The ligand transfer F* + Zn(CH3)2 → CH3* + ZnF(CH3), which hands CH3 to a top Zn atom (originally bonded to 5 F) on ZnF2(110) (1.65 nm² cell) was studied in r2SCAN+rVV10, where its new carbon–zinc bond length in the product equals 1.95 angstrom.